[PBEsol] polar Pca2₁ HfO₂ containing Cr on 12.5% of cation sites together with compensating O-site vacancies on 3.12% of O sites, stress-free, one Hf₂₈Cr₄O₆₂ SQS, monodomain, 1 = long axis, 3 = polarization direction with fluorite as the nonpolar reference (remark: not checked against measurements): elastic stiffness constant C44 = 77 GPa, elastic stiffness constant C55 = 71 GPa, elastic stiffness constant C66 = 103 GPa
[PBEsol] CsCl-type ruthenium aluminide, Si incorporated on the Al sublattice (remark: not checked against measurements): ΔE_f at a hydrostatic volume change ΔV/V_0 = -1.5% = -47 meV, ΔE_f at a hydrostatic volume change ΔV/V_0 = +1.5% = 46 meV, formation energy shift under -2% in-plane biaxial strain on (001) = -56 meV, formation energy shift under +2% in-plane biaxial strain on (001) = 74 meV, formation energy change ΔE_form (uniaxial stress ∥ [100], -1% strain) = -10 meV, formation energy change ΔE_form (uniaxial stress ∥ [100], +1% strain) = 12 meV
[optB88-vdW//rev-vdW-DF2] reaction 1/2 [NiCl2]2(g) + 1/2 SiH2Cl2(g) → Ni(s) + 1/2 SiCl4(g) + HCl(g) (remark: this method missed its lab check, putting depositions too far uphill): ZPE-uncorrected reaction energy (electronic energies only) = -1.55 eV, Gibbs free energy change at 200 °C for gaseous reactants and products each at 1 bar = -1.62 eV, Gibbs free energy change at 300 °C for gaseous reactants and products each at 1 bar = -1.63 eV, Gibbs free energy change at 400 °C for gaseous reactants and products each at 1 bar = -1.65 eV
[PBE0-D3(BJ)] gaseous Ti(NEt2)(OMe)3: permanent dipole moment = 0.69 D, highest occupied molecular orbital (HOMO) energy = -6.17 eV, theoretical HOMO-LUMO separation = 5.63 eV, vibrational zero-point energy = 691.3 kJ mol⁻¹, absolute entropy at 298 K (standard state) = 606 J/(mol K), harmonic ν̃ of the most intense IR band = 1193 cm-1
[rev-vdW-DF2] surface reaction CH₃CH₂CH₂CH_ads → CH₃CH₂CH₂C_ads + H_ads on single-crystal Mo(110) (remark: this method missed its lab check): forward barrier E_a,fwd, referenced to the adsorbed reactant = 0.29 eV
[PBEsol on rescaled r²SCAN geometries] scandium trialuminide (Al₃Sc) (space group Pm-3m), unsupported 1.18-nm-thick nanosheet with (111) faces, made, 5-atomic-layer slab, ordered N adsorption on the top side at a coverage of 3.5 × 10¹⁴ atoms/cm²: N(E_F) per atom of the conductor = 0.376 states/(eV atom)
[r²SCAN on HSE06 geometries] wurtzite AlN (space group P63mc), O on N's site next to a vacancy of Al, charge 0, spin 1, about Cs symmetry, nucleus: N with 3 Al at 1.82 to 1.83 Å, 3.36 Å from the atom with the most spin: e²Qq/h (¹⁴N) = 1.84 MHz, Voronoi spin population of the atom = 0.296 electrons
[r²SCAN with semicore states] amorphous In-Ga-Zn oxide (In:Ga:Zn = 1:3:2), O atom (bonded to 1 In, 2 Ga and 1 Zn at 1.94 to 2.09 Å), defect-free, quenched sample 7 (remark: such values missed their lab check; a learned potential made the glass): oxygen-17 quadrupolar coupling C_Q = 1.68 MHz
[r²SCAN+rVV10] mono-H-terminated Si(100)-(2×1) (one H bonded to each dimer atom), etch step (*Si)SiF3 → *SiF + SiF2(g) (SiF2 leaving; once the site has reacted with 2 HF), surface area of 1.18 nm² per cell: r(Si-F) at the TS, bond formed = 1.92 Å, interatomic Si-F distance in the activated complex (bond cleaved by the reaction) = 1.84 Å, Si-Si distance at the transition state, a bond that the reaction breaks = 2.61 Å, lower bound for the TS imaginary mode (magnitude) = 197 cm-1
[HSE06+rVV10 on r²SCAN+rVV10 geometries] Pd single atom on defective free-standing 1H-WSe₂ monolayer with a four-atom vacancy (1 W + 3 neighbouring Se) cut from the upper side (remark: not checked against measurements; leaving the opening costs more): E_b(top→bottom) through the sheet, referenced to the landing site = 0.37 eV, bottom-to-top penetration barrier (E_b) from the as-landed adsorbed state = 0.04 eV, penetration barrier through the sheet from the most stable site = 0.48 eV
[ωB97X-D3(BJ)] product complex of the gas-phase ligand exchange ScCl3 + Al(N(CH3)2)3 → Sc(N(CH3)2)Cl2 + Al(N(CH3)2)2Cl, S = 0: interatomic distance R(Sc-Cl) for the bond cleaved during the reaction = 4.55 Å, Mayer bond order of the Sc–Cl bond broken in the reaction = 0.00, interatomic distance R(Al-N) for the bond cleaved during the reaction = 1.95 Å, Mayer bond order of the Al–N bond broken in the reaction = 0.61, Sc–N distance (bond formed in the reaction) = 2.13 Å, scandium-nitrogen bond order from Mayer analysis for the bond that the reaction forms = 0.60
[PBEsol] Pd diffusion along the Σ7(321)[-111] STGB in fcc Au (remark: the same calculation in r2SCAN missed its lab check; may depend on the cell's width): Q along [1-45] (formation + migration) = 1.17 eV, change in diffusion activation energy from bulk to boundary (direction of lowest activation energy) = -0.70 eV, difference between grain-boundary and bulk activation energies plus segregation energy (lowest-barrier direction) = -0.66 eV
[HSE06+rVV10 on r²SCAN+rVV10 geometries] Zr single atom + V_S(top) + V_S(bottom), same column, in free-standing 1H-WS₂ monolayer, relaxed adsorbed position, 79 atoms per periodic cell of the sheet: E_HOMO vs. vacuum level on the side with the atom = -5.51 eV, bottom empty electronic level, measured from the vacuum level on the side where the atom sits = -3.69 eV
[PBEsol ΔSCF on r²SCAN+rVV10 geometries] gaseous N,N'-diisopropylformamidine (HiPr-fmd), C atom (bonded to H, N and 2 C; C-N 1.45 Å, C-C 1.52 to 1.53 Å), free molecule: C 1s core ionization energy (vacuum-level reference, calibrated using one measured peak) = 291.00 eV, C 1s binding energy shift relative to C bonded to 4 H in gas-phase CH₄ = 0.16 eV
[rev-vdW-DF2] the reaction cyclo[C(CH2CH3)CH2CH2CHCHCH]* → cyclo[C(CH2CH3)CH2CHCHCHCH]* + H* on Ru(0001) (remark: not checked against measurements): ΔE_rxn (species adsorbed separately) = -0.78 eV
[PBEsol on HSE06 geometries] c-indium oxide, complex of Ge incorporated on the In sublattice and N incorporated on the O sublattice, charge +3, spin 1/2, on the In site with 6 O at a mean 2.19 Å, about C1 symmetry, nucleus: O with 1 Ge at 1.93 Å and 3 In at 2.19 to 2.28 Å, 2.87 Å from the atom with the most spin: a_iso(¹⁷O) = -6.32 MHz, ¹⁷O anisotropic hfi parameter (A∥ − a)/2 = -3.69 MHz, nuclear quadrupole coupling constant of ¹⁷O = -3.17 MHz, Voronoi spin population of the atom = 0.022 electrons
[B3LYP-D4/C-PCM with no outer waters] aqueous [Ru(C3H4N2)(OH)(H2O)4]²⁺, octahedral, doublet, ligand bound by 1 ring N, protonated at ring N; ligand, in any protonation state: imidazole: distance from the most positive H to its bonded O atom = 0.974 Å, E_ZPE = 499.7 kJ mol⁻¹, co-ordination number of the ruthenium centre = 6
[LDA + Kubo-Greenwood on PBEsol geometries] Ir₆₅O₃₅ as a non-crystalline solid, melt-quenched, frozen ions (remark: the same calculation in r2SCAN missed its lab check on glasses; its elements have begun to separate, so it may depend on the cell's size; a learned potential made the glass): ρ_res = 157 μΩ cm
[LAK ΔSCF on r²SCAN geometries] amorphous InGaZnO4, nearest metal to an H on metal at an O vacancy holding one H (charge +1) (remark: not checked against measurements; a learned potential made the glass; without the cell's charged background, about 0.2 eV higher per unit of positive charge; some sites aren't minima in HSE06; some sites include a lasting rearrangement of the glass): minimum Zn 2p core-level binding-energy shift over 17 Zn sites (relative to the Zn mean in the defect-free film) = -0.23 eV, highest Zn 2p core-level shift among 17 Zn sites, relative to the mean Zn 2p binding energy of the defect-free film = 1.12 eV, Zn 2p core-level binding energy shift relative to the Zn average in the defect-free film, averaged over the 12 sites bonded to 3 O and 1 H = 0.35 eV, Zn 2p core-level binding energy shift relative to the Zn average in the defect-free film, averaged over the 4 sites bonded to 4 O and 1 H = 0.13 eV
[r2SCAN] hydrogen interstitial defect in amorphous In-Ga-Zn oxide of metal composition In:Ga:Zn = 5:1:3, charge state -1, H bonded to Zn (1.63 Å) and In (2.00 Å), closest O 2.54 Å away from H (remark: a learned potential made the glass; this method's wavenumbers just missed their lab check): frequency of the highest harmonic H mode = 1511 cm-1, QTAIM charge of H = -0.44 e
[harmonic transition-state theory on rev-vdW-DF2] elementary step *WF₅ + *AlH₃F → *WHF₅ + *AlH₂F on the W(110) surface (remark: this method missed its lab check on barriers; only an estimate, as no saddle converged; further bonds break past the saddle): log10 of the forward rate constant in site⁻¹ s⁻¹ at 200 °C and unit coverages = 2.5, log10 of the forward rate constant in site⁻¹ s⁻¹ at 300 °C and unit coverages = 4.4, log10 of the forward rate constant in site⁻¹ s⁻¹ at 400 °C and unit coverages = 5.7, log10 k_b (s⁻¹ per site, unit coverages) at 300 °C = 13.1
[one-shot HSE06 on r²SCAN+rVV10 orbitals and geometries] free-standing (001) slab of monoclinic (P21/c) ZrO₂ with 6 cation layers, 27 Å² surface cell, 3 H₂O added to each of the top and bottom faces (remark: not checked against measurements; some molecules are loosely bound and turn easily; sensitive to the arrangement of H; the k-mesh can miss a band edge): electron affinity (EA) from the bulk conduction band minimum, higher-vacuum-level face = 2.51 eV, electron affinity from the bulk CBM at the surface with the lower vacuum level = 1.55 eV
[r²SCAN+rVV10] bare Al(111), surface Al atom (bonded to 9 Al, and to Zr of the adsorbate; level with the adsorbate-free surface's top heavy atom; one of 2 alike) beside intact adsorbed ZrCl4, coverage 0.91 per nm²: d_min(Al–Al) = 2.78 Å, longest Al–Al bond = 2.91 Å, Al(surface)-Zr(adsorbate) bond distance = 2.89 Å
[B3LYP-D4/C-PCM] second transition state in the aqueous cleavage of the In-N bond of [In(OH)3-NH2]⁻ (a cluster model of InN in an alkali) by H2O2 (keeping its O-O bond), 3 further explicit waters, etchant at 1 mol/L, a path on which the metal first binds the new group; at this point: In-N breaks: length of the In–N bond to the leaving group = 2.866 Å, imaginary frequency (absolute value) = 88 cm-1